Calculated properties

An O atom (bonded to 1 In and 2 Ga; 2.74 Å from the defect) at interstitial H (charge -1; as H on metal; nearest metals Ga at 1.6 Å, Ga at 2.3 Å, In at 2.5 Å, Ga at 3.0 Å and Ga at 3.2 Å) in InGaZnO$_4$ quenched into the amorphous state at 270 K ps⁻¹ was studied in HSE06 on r²SCAN geometries (remark: such values missed their lab check; a learned potential made the glass; usually not the lowest form at this charge), where its quadrupole coupling C_Q of ¹⁷O equals 4.27 MHz.